DFT results

AlCl₃ on the bare TaC(100) surface, intact molecule, surface coverage 0.78 nm^-2; rev-vdW-DF2; shortest bond from adsorbate Cl to surface Ta 2.68 Å
atomic Cl adsorbed on N-terminated ε-TaN(10-11); rev-vdW-DF2; shortest Cl–Ta bond length between adsorbate and surface 2.46 Å